Computed values

WHfO5 in C2, neutral O vacancy (V(O)) (next to 2 W), 28-atom host supercell / GGA-PBEsol (remark: doubtful: the cell isn't fully relaxed) / net spin moment of the cell: 0.839 μB / largest spin moment on one atom: 0.394 μB
GaAl5N6 in P31m, C dopant on a N site (C(N)) (site 3 of 3), with 5.56% carbon / GGA-PBEsol / net spin moment of the cell: 1 μB / largest spin moment on one atom: 0.266 μB
Y2Sc3N5 in C2/m, C substituting for N (next to 3 Sc and 3 Y), 1 in 15 / GGA-PBEsol (remark: doubtful) / net spin moment of the cell: 0.103 μB / largest spin moment on one atom: 0.023 μB
Sn3ZrS4Se4 in P3m1, Bi dopant on a S site (Bi(S)) (site 1 of 4), 1 in every 12 substituted / DFT-LDA (remark: doubtful) / net spin moment of the cell: 0.000 μB / largest spin moment on one atom: 0.000 μB
ordered AlP0.5As0.5 in Pmn21, neutral Al vacancy (V(Al)) (next to 3 As and 1 P), 32-atom host supercell / r²SCAN (remark: doubtful: the moment doesn't fit the electron count, so bands are partly filled on this k-mesh) / net spin moment of the cell: 2.778 μB / largest spin moment on one atom: 0.278 μB
magnesium hydride in Imma, neutral H vacancy (V(H)) (2-fold site), 72-atom host supercell / mBJ / net spin moment of the cell: 1 μB / largest spin moment on one atom: 0.061 μB
TiBa3O5 in I4/mcm, neutral Ba vacancy (V(Ba)) (10-fold site), 36-atom host supercell / DFT-LDA / net spin moment of the cell: 2 μB / largest spin moment on one atom: 0.438 μB
AlBN2 in Cm, Cd substituting for Al, 12.5% Cd / GGA-PBE / net spin moment of the cell: 1 μB / largest spin moment on one atom: 0.274 μB
Al5PAs3Sb in R3m, neutral Al vacancy (V(Al)) (next to 4 As), 40-atom host supercell / DFT-LDA (remark: doubtful: the moment doesn't fit the electron count, so bands are partly filled on this k-mesh) / net spin moment of the cell: 0.731 μB / largest spin moment on one atom: 0.151 μB
ZnMgSi2O6 in R3, Ag dopant on a Zn site (Ag(Zn)), 1 in every 4 substituted / GGA-PBEsol / net spin moment of the cell: 0.999 μB / largest spin moment on one atom: 0.425 μB
cubic sodium bismuthide, neutral Na vacancy (V(Na)) (next to 4 Bi and 4 Na), 32-atom host supercell / PBEsol+D3(BJ) (remark: doubtful) / net spin moment of the cell: 0.002 μB / largest spin moment on one atom: 0.000 μB
manganese selenide in R-3m, neutral Mn vacancy (V(Mn)), 28-atom host supercell / GGA-PBEsol (remark: doubtful: the moment doesn't fit the electron count, so bands are partly filled on this k-mesh) / net spin moment of the cell: 4.181 μB / largest spin moment on one atom: 4.061 μB